Compound & Symmetry & observed & Theory & E_form [eV atom⁻¹] \\
\hline
CoVO4 (cobalt vanadium oxide) & I4_1md & - & r2SCAN+U & -1.77 \\
hexagonal GeSb4Te7 & P-3m1 & formation enthalpy = -135.32 kJ/mol (layered tetradymite-like, 298 K, silver-saturated, extrapolated from 455-505 K, EMF of galvanic cells) & r2SCAN+rVV10 & -0.12 \\
Rb2NaCaBiSe & P4/nmm & - & r2SCAN+rVV10 & -1.07 \\
intermetallic NaAu & Fm-3m & - & r2SCAN & -0.14 \\
Hf3S4 & Pm-3m & - & r2SCAN & -1.55 \\
Bi4TaO4(AsO4)3 & P-4 & - & r2SCAN+rVV10 & -1.72 \\
scheelite-type YCrO4 & - & - & LAK & -2.84 \\
Ni5Ga2Te2 & P-3m1 & - & r2SCAN & -0.29 \\
TaS (tantalum sulfide) & R-3m & - & r2SCAN & -0.93 \\
Cu2CdTiTe4 (copper cadmium titanium telluride) & I-42m & - & r2SCANh & -0.45 \\
Ag2Nb3S5F & P6_3cm & - & r2SCAN+rVV10 & -1.20 \\
Tl2Si2O5 & Pbcn & - & r2SCAN & -2.28 \\
TiSi2O3N2 & Cmcm & - & r2SCAN & -2.11 \\
TmGaSi (thulium gallium silicide) & I4_1md & - & r2SCAN & -0.66 \\
Ge3Si4H2Se3Cl6 & P21/c & - & r2SCAN+rVV10 & -0.70 \\
cinnabar HgTe & - & HgTe (F-43m): formation enthalpy = -33.9 kJ/mol (298 K) & r2SCAN+rVV10 & -0.15 \\